Relaxed structures from a DFT study of As at the coincidence interface of Cu(111) with N-terminated TiN(111)

They can include metastable forms and reference structures, such as a clean host or a free molecule. Learned potentials proposed many of the starting structures, and made any amorphous part.

A slab (AsCu83N36Ti27), relaxed in r2SCAN with the first 30 atoms held:
147
Lattice="7.5849 4.3791 0 -7.5849 4.3791 0 0 0 34.14" pbc="T T F"
Ti -0.851 1.46 12.562
Ti -3.37 2.925 12.562
Ti 1.687 2.925 12.562
Ti -5.908 4.39 12.562
Ti -0.851 4.39 12.562
Ti 4.206 4.39 12.562
Ti -3.38 5.839 12.562
Ti 1.677 5.839 12.562
Ti -0.842 7.304 12.562
N -5.062 2.925 13.506
N -0.005 2.925 13.506
N 5.052 2.925 13.506
N -0.005 0.006 13.638
N -2.534 1.465 13.649
N 2.523 1.465 13.649
N -2.534 4.385 13.638
N 2.523 4.385 13.638
N -0.005 5.844 13.649
Cu -1.256 0.756 15.253
Cu -2.558 2.927 15.253
Cu 2.499 2.927 15.253
Cu -6.316 5.093 15.253
Cu -3.784 5.134 15.253
Cu -1.259 5.093 15.253
Cu 1.273 5.135 15.253
Cu 3.798 5.093 15.253
Cu -0.029 7.306 15.253
Cu -5.062 2.925 15.401
Cu -0.005 2.925 15.401
Cu 5.052 2.925 15.401
N -0.005 0.006 6.5
N -2.534 1.465 6.5
N 2.523 1.465 6.5
N -5.062 2.925 6.5
N -0.005 2.925 6.501
N 5.051 2.925 6.5
N -2.533 4.385 6.5
N 2.523 4.385 6.5
N -0.005 5.844 6.5
Ti 0.837 1.466 7.308
Ti -1.691 2.925 7.308
Ti 3.366 2.925 7.308
Ti -4.219 4.385 7.308
Ti 0.838 4.385 7.308
Ti 5.894 4.385 7.308
Ti -1.691 5.845 7.308
Ti 3.366 5.845 7.308
Ti 0.838 7.304 7.308
N -0.848 1.464 8.845
N -3.375 2.925 8.845
N 1.681 2.925 8.845
N -5.905 4.385 8.845
N -0.848 4.385 8.845
N 4.208 4.385 8.845
N -3.376 5.844 8.845
N 1.68 5.844 8.845
N -0.847 7.304 8.845
Ti -0.005 0.005 9.991
Ti -2.533 1.464 9.992
Ti 2.524 1.465 9.991
Ti -5.061 2.924 9.992
Ti -0.005 2.924 9.992
Ti 5.052 2.924 9.993
Ti -2.533 4.384 9.991
Ti 2.524 4.384 9.991
Ti -0.005 5.843 9.991
N 0.838 1.465 11.236
N -1.69 2.924 11.236
N 3.366 2.924 11.236
N -4.219 4.384 11.236
N 0.837 4.384 11.236
N 5.894 4.384 11.236
N -1.69 5.844 11.236
N 3.366 5.844 11.236
N 0.838 7.304 11.236
Cu -0.004 0.003 17.309
Cu -2.534 4.386 17.309
Cu 2.524 4.384 17.306
Cu -1.282 2.195 17.353
Cu 1.264 2.181 17.352
Cu 3.775 2.195 17.354
Cu -5.055 4.394 17.355
Cu 0 4.396 17.352
Cu 5.059 4.396 17.353
Cu -1.265 6.562 17.356
Cu 1.247 6.574 17.355
Cu 3.793 6.562 17.353
Cu -2.531 1.466 19.427
Cu -0.006 1.458 19.407
Cu 2.522 1.463 19.421
Cu -6.329 3.654 19.41
Cu -3.792 3.654 19.409
Cu -1.273 3.657 19.407
Cu 1.265 3.656 19.398
Cu 3.787 3.658 19.408
Cu 6.32 3.656 19.409
Cu -2.537 5.839 19.411
Cu -0.006 5.843 19.422
Cu 2.525 5.84 19.408
Cu -1.26 0.735 21.485
Cu -5.053 2.926 21.476
Cu -2.528 2.93 21.484
Cu 0.001 2.926 21.461
Cu 2.531 2.926 21.471
Cu 5.059 2.929 21.476
Cu -6.321 5.108 21.48
Cu -3.793 5.115 21.483
Cu -1.271 5.119 21.48
Cu 1.266 5.117 21.471
Cu 3.798 5.119 21.483
Cu -0.001 7.305 21.483
Cu -1.276 2.188 23.541
Cu 1.261 2.174 23.514
Cu -0.02 4.394 23.514
Cu 2.546 4.395 23.517
Cu -3.782 6.568 23.54
Cu 1.264 6.587 23.54
Cu -0.004 0.002 23.558
Cu -3.792 2.197 23.555
Cu -5.057 4.381 23.555
Cu -2.534 4.384 23.558
Cu 5.058 4.385 23.555
Cu -1.268 6.577 23.555
Cu -0.013 1.442 25.627
Cu -2.53 1.464 25.629
Cu -6.321 3.654 25.63
Cu -3.794 3.655 25.627
Cu -1.291 3.655 25.627
As 1.262 3.653 25.601
Cu 3.816 3.656 25.627
Cu 6.32 3.654 25.627
Cu -5.047 5.823 25.623
Cu -2.529 5.845 25.63
Cu -0.014 5.863 25.623
Cu 2.541 5.864 25.626
Cu -1.266 0.736 27.676
Cu 1.262 0.729 27.702
Cu -5.06 2.922 27.675
Cu -2.529 2.923 27.677
Cu -0.017 2.915 27.737
Cu 2.541 2.914 27.735
Cu 5.053 2.923 27.675
Cu -3.795 5.114 27.673
Cu -1.271 5.115 27.702
Cu 1.261 5.13 27.735
Cu 3.794 5.115 27.707
Cu -0.002 7.302 27.673

A slab (AsCu83N36Ti27), relaxed in r2SCAN with the first 30 atoms held:
147
Lattice="7.5849 4.3791 0 -7.5849 4.3791 0 0 0 34.14" pbc="T T F"
Ti -0.851 1.46 12.562
Ti -3.37 2.925 12.562
Ti 1.687 2.925 12.562
Ti -5.908 4.39 12.562
Ti -0.851 4.39 12.562
Ti 4.206 4.39 12.562
Ti -3.38 5.839 12.562
Ti 1.677 5.839 12.562
Ti -0.842 7.304 12.562
N -5.062 2.925 13.506
N -0.005 2.925 13.506
N 5.052 2.925 13.506
N -0.005 0.006 13.638
N -2.534 1.465 13.649
N 2.523 1.465 13.649
N -2.534 4.385 13.638
N 2.523 4.385 13.638
N -0.005 5.844 13.649
Cu -1.256 0.756 15.253
Cu -2.558 2.927 15.253
Cu 2.499 2.927 15.253
Cu -6.316 5.093 15.253
Cu -3.784 5.134 15.253
Cu -1.259 5.093 15.253
Cu 1.273 5.135 15.253
Cu 3.798 5.093 15.253
Cu -0.029 7.306 15.253
Cu -5.062 2.925 15.401
Cu -0.005 2.925 15.401
Cu 5.052 2.925 15.401
N -0.005 0.005 6.499
N -2.533 1.465 6.499
N 2.523 1.465 6.5
N -5.062 2.925 6.499
N -0.005 2.925 6.5
N 5.052 2.924 6.499
N -2.533 4.384 6.499
N 2.523 4.384 6.499
N -0.005 5.844 6.499
Ti 0.838 1.465 7.307
Ti -1.691 2.924 7.307
Ti 3.366 2.925 7.307
Ti -4.219 4.384 7.307
Ti 0.838 4.384 7.307
Ti 5.894 4.384 7.307
Ti -1.691 5.844 7.307
Ti 3.366 5.844 7.307
Ti 0.838 7.304 7.307
N -0.848 1.464 8.845
N -3.375 2.924 8.845
N 1.681 2.925 8.845
N -5.905 4.385 8.845
N -0.848 4.385 8.845
N 4.208 4.385 8.845
N -3.376 5.843 8.845
N 1.68 5.843 8.845
N -0.847 7.304 8.845
Ti -0.005 0.004 9.991
Ti -2.533 1.464 9.991
Ti 2.524 1.464 9.991
Ti -5.061 2.924 9.992
Ti -0.004 2.924 9.992
Ti 5.052 2.924 9.992
Ti -2.533 4.384 9.991
Ti 2.524 4.383 9.99
Ti -0.004 5.843 9.991
N 0.838 1.465 11.236
N -1.69 2.925 11.236
N 3.366 2.924 11.236
N -4.219 4.384 11.236
N 0.838 4.384 11.236
N 5.894 4.384 11.235
N -1.69 5.844 11.236
N 3.366 5.844 11.236
N 0.838 7.303 11.236
Cu -0.002 0.006 17.308
Cu -2.533 4.385 17.308
Cu 2.525 4.386 17.31
Cu -1.279 2.199 17.354
Cu 1.266 2.185 17.355
Cu 3.777 2.196 17.355
Cu -5.053 4.394 17.354
Cu 0.002 4.398 17.354
Cu 5.063 4.398 17.355
Cu -1.263 6.566 17.354
Cu 1.247 6.575 17.354
Cu 3.796 6.563 17.353
Cu -2.528 1.469 19.424
Cu -0.005 1.462 19.409
Cu 2.526 1.466 19.42
Cu -6.325 3.657 19.41
Cu -3.789 3.657 19.409
Cu -1.271 3.662 19.41
Cu 1.266 3.66 19.405
Cu 3.789 3.661 19.406
Cu 6.326 3.659 19.409
Cu -2.53 5.842 19.409
Cu -0.004 5.848 19.425
Cu 2.526 5.843 19.41
Cu -1.261 0.74 21.487
Cu 1.267 0.739 21.478
Cu -5.052 2.933 21.479
Cu -2.524 2.931 21.483
Cu 0.003 2.931 21.469
Cu 2.533 2.932 21.47
Cu 5.063 2.931 21.47
Cu -3.787 5.118 21.479
Cu -1.259 5.118 21.488
Cu 1.268 5.121 21.479
Cu 3.797 5.121 21.479
Cu 0.004 7.311 21.483
Cu 0 0.008 23.547
Cu -3.79 2.204 23.547
Cu -1.264 2.199 23.546
Cu 1.266 2.2 23.532
Cu 3.797 2.2 23.533
Cu -2.524 4.387 23.549
Cu 2.531 4.39 23.535
Cu -1.259 6.577 23.547
Cu 1.266 6.582 23.547
Cu -5.054 4.396 23.553
Cu 0.009 4.385 23.553
Cu 5.053 4.385 23.554
Cu -2.533 1.465 25.607
Cu 0 1.468 25.592
Cu 2.535 1.487 25.606
Cu -6.316 3.674 25.608
Cu -3.787 3.672 25.611
Cu -1.248 3.653 25.609
Cu 1.284 3.654 25.608
Cu 3.784 3.653 25.605
Cu 6.316 3.654 25.608
Cu -2.517 5.845 25.595
Cu 0.016 5.845 25.61
Cu 2.532 5.858 25.596
Cu -1.258 0.741 27.631
Cu -5.05 2.932 27.636
Cu -2.522 2.931 27.645
Cu -1.257 5.12 27.636
Cu 0.006 7.31 27.646
Cu 1.262 0.731 27.662
Cu -0.006 2.929 27.663
Cu -3.776 5.109 27.668
Cu 1.266 5.135 27.669
Cu 3.802 5.133 27.661
Cu -2.51 7.306 27.661
As 2.535 2.929 27.894
